DFT results

HSE run on 4H-SiC (space group P63mc), N on C's site next to Si on C's site, 4H polytype, charge 0, spin 1/2, on the hexagonal site of C and the quasi-cubic site of C, about Cs symmetry, nucleus: Si with 4 Si at 2.15 to 2.19 Å, part of the defect, 2.17 Å from the atom with the most spin (remark: this charge is never the stable one; rough, as it's sensitive to the k-mesh; the isotropic part lacks core polarization) finished: ²⁹Si isotropic hf coupling (A_xx + A_yy + A_zz)/3 = -27.3 MHz, A_dip(²⁹Si) (A∥ = A_iso + 2A_dip) = -1.37 MHz
r²SCAN run on amorphous-phase InGaZnO4, In atom (bonded to 6 O; 3.96 Å from the defect) at an O vacancy (charge +2; the missing O was bonded to 4 Zn; nearest metals Zn at 2.3 Å, Zn at 2.4 Å, Zn at 2.4 Å, Zn at 3.3 Å and Zn at 3.4 Å) (remark: not checked against measurements; a learned potential made the glass; without the cell's charged background, about 0.2 eV higher per unit of positive charge; with the core hole its sign may differ) finished: initial-state In 1s core-level binding energy shift relative to the In average in the defect-free film = -0.20 eV, In 1s BE shift (initial state only, same atom, defective minus pristine) = 0.06 eV
TASK on r2SCAN geometries run on SrTiO3 in the cubic Pm-3m structure with 3.7% of the Ti atoms replaced by Ta (6.2×10²⁰ cm⁻³), periodic array of neutral dopants, at the undoped r2SCAN lattice, no spin-orbit coupling (remark: not checked against measurements; forms that distort the whole host were lower) finished: rms electron–defect scattering matrix element of the dopant multiplied by supercell volume Ω, for q = 0.54 Å⁻¹ at 0.04 eV from the conduction band edge = 5 eV Å³
DFT-LDA run on rutile-type TiO2–HfO2 superlattice with (101) interfaces, 3 and 1 cation planes in turn, stress-free, space group P21/c, the ideal rutile cell's axes, single domain at 0 K and fixed strain (remark: the same calculation in r2SCAN+rVV10 missed its lab check; the rutile cell can't hold a distortion that may lower it; functionals disagree on whether it's polar; undoped rutile TiO2 comes out much too soft) finished: smallest eigenvalue of the static dielectric tensor = 93.9, middle eigenvalue of the static dielectric tensor = 260, largest principal static dielectric constant = 267
PBE0-D3(BJ)/SMD//B3LYP-D4 run on aqueous Sc(OH)F(H2O)-OSc(OH)2(H2O) + H3PO4 reaction (Sc–O cleavage, Sc2O3 cluster model), 3 further explicit waters, etchant at 1 mol/L, a path on which the metal first binds the new group (remark: this method missed its lab check; includes the metal's uptake of water; the metal may hold too few waters; forms with a further bridge, which can be much lower, were left out) finished: ΔG(separated reactants → reactant complex) at 25 °C = -112.0 kJ mol⁻¹, free energy of the Sc–O bond-forming transition state TS1 relative to the isolated reactants at 25 °C = -101.2 kJ mol⁻¹, free energy of intermediate 1 (bond not yet cleaved, new ligand other than water bound to the metal) at 25 °C with respect to the separated reactants = -135.4 kJ mol⁻¹, relative free energy of TS2 at 25 °C (Sc-O bond formation, separated reactants taken as zero) = -117.7 kJ mol⁻¹, G(INT2) − G(separated reactants) at 25 °C (bond intact, new non-aqua ligand on the metal) = -137.8 kJ mol⁻¹, free energy of the third transition state (Sc-O bond breaking) with respect to the isolated reactants at 25 °C = -88.1 kJ mol⁻¹
r2SCAN-D4//ωB97X-D3(BJ) run on gas-phase dissociative electron attachment e⁻ + Ge(OH)(iPr-amd) → Ge(iPr-amd)⁻ (rearranged) + OH, iPr-amd: N,N'-diisopropylacetamidinato (remark: not checked against measurements) finished: minimum energy thermochemically required for the reaction at 0 K = 3.75 eV
r²SCAN run on amorphous-phase Ga2O3, O atom (bonded to 3 Ga; 3.39 Å from the defect) at interstitial H (charge -1; as a hydroxyl; nearest metals Ga at 2.4 Å, Ga at 2.6 Å, Ga at 2.8 Å, Ga at 2.8 Å and Ga at 2.9 Å) (remark: not checked against measurements; a learned potential made the glass; metals trap two of the electrons; without the cell's charged background, about 0.2 eV higher per unit of positive charge; with the core hole its sign may differ) finished: initial-state O 1s core-level binding energy shift relative to the O average in the defect-free film = 0.02 eV, O 1s BE shift (initial state only, same atom, defective minus pristine) = -0.01 eV
HISS run on rutile (titania), point defect Zn_Ti, net spin 1 μB at charge -1 and 0 μB at charge -2 (remark: one charge is never the lowest (negative U); depends on the cell's size; from an extrapolated curve; such values missed their lab check) finished: Franck–Condon relaxation energy in charge state -1 after a vertical transition from charge state -2 = 1.61 eV, Huang–Rhys factor on the q = -1 potential energy surface, starting from the q = -2 structure = 40
PBEsol ΔSCF on r2SCAN+rVV10 geometries run on bare W(110), Co atom (in C5H5Co; bonded to 5 C, and to 4 W of the surface) of the adsorbed product of the step Co(C5H5)(CO)* → Co(C5H5)* + CO* (earlier: CoCp(CO)2 dissociates at its bond to CO), coverage 0.88 per nm² (remark: not checked against measurements; the product may have lower forms; less sure for a transition metal in a compound) finished: core-level Co 2p3/2 binding-energy shift (relative to Co bonded to 7 C in gaseous CoCp(CO)2, after adding the adsorbate-free surface's work function) = -2.73 eV
HSE run on bixbyite In2O3 (space group Ia-3), Al on In's site next to N on O's site, charge 0, spin 1/2, on the In site with 6 O at a mean 2.18 Å, about C1 symmetry, nucleus: In with 1 N at 2.16 Å and 5 O at 2.16 to 2.24 Å, 2.16 Å from the atom with the most spin (remark: the isotropic part lacks core polarization) finished: ¹¹⁵In isotropic hyperfine constant = -202 MHz, anisotropic ¹¹⁵In hyperfine interaction constant b (A∥ = a + 2b) = -1.67 MHz
r2SCAN-D4/SMD//B3LYP-D4 run on the aqueous oxidation of the Ge-Si bond of Ge(SiH3)(OH)2-SiH3 (a cluster model of SiGe) by HO2⁻, 2 further explicit waters, etchant at 1 mol/L, multistep oxidation (remark: this method missed its lab check; ωB97M-V's barriers for Ge and SiGe are far above those from measured etch rates) finished: effective activation Gibbs energy at 25 °C (maximum rise above the lowest preceding minimum, reactants and off-path minima included) = 25.9 kJ mol⁻¹, log10(k_Eyring/s⁻¹) per bond at 25 °C with 1 mol/L etchant = 8.3
ωB97M-V//r2SCAN+rVV10 run on AsH3/GaAs(110), clean surface, coverage 0.74 per nm², intact (remark: the same calculation in r2SCAN+rVV10 missed its lab check) finished: energy of adsorption, negative when adsorption is favorable = -0.67 eV
r2SCAN+rVV10 run on Sr-doped polar orthorhombic HfO2 (Pca2₁) with Sr on 6.25% of cation sites and charge-compensating vacancies on 3.12% of O sites, (001) film at 0% biaxial strain, one quasi-random Hf30Sr2O62 cell, lowest unconstrained path found for polarization reversal in 32 formula units finished: cell volume per cation at the saddle point = 33.71 Å^3, calculated bandgap (at the transition state) = 4.16 eV
ωB97X-D3(BJ) run on product complex of the gas-phase protolysis ScCp2Cl + HBr → ScCp2Br + HCl, singlet finished: distance between the Sc and Cl atoms whose bond is broken in the reaction = 2.80 angstrom, bond order (Mayer) of the Sc–Cl bond broken on going from reactants to products = 0.40, distance between the H and Br atoms whose bond is broken in the reaction = 2.13 angstrom, bond order (Mayer) of the H–Br bond broken on going from reactants to products = 0.15, distance between the Sc and Br atoms that become bonded in the reaction = 2.63 angstrom, Mayer bond order of the Sc–Br bond formed in the reaction = 0.77
DFT-LDA run on polar orthorhombic (Pca21) ZrO2 with C on 1.56% of the anion sites and compensating vacancies on 1.56% of the O sites, stress-free, Zr32CO62 cell (remark: not checked against measurements) finished: orientationally averaged ε_∞ = 5.67
r2SCAN on r2SCAN+rVV10 geometries run on hydroxyl-terminated bixbyite Y2O3(111) with 3.1 bridging OH groups per square nanometer, N atom (in C6H18N3Ti; bonded to 2 C and Ti) of the adsorbed product of the step O-H* + Ti(NMe2)4 → O-Ti(NMe2)3* + HNMe2, coverage 0.52 per nm² (remark: the product may have lower forms) finished: Q_Bader of N (ground state) = -1.27 e, N Bader charge (core-hole state, incl. hole charge) = -1.19 e, Bader electrons gained by the adsorbate upon core-hole creation (overestimates the charge transfer) = 0.20